First-principles data

* CuSnP (P63mc): r2SCAN+rVV10 enthalpy of formation 0.09 eV/atom
* NdNi2SbO6 (C2/m, No. 12): r2SCAN+U+rVV10 enthalpy of formation -1.78 eV/atom
* Bi2SbSe5 (P2/m, No. 10): r2SCAN+rVV10 enthalpy of formation -0.34 eV/atom
* NiRh2Sb3 (P2_1/m, No. 11), ISPIN = 1: r2SCAN+rVV10 enthalpy of formation -0.43 eV/atom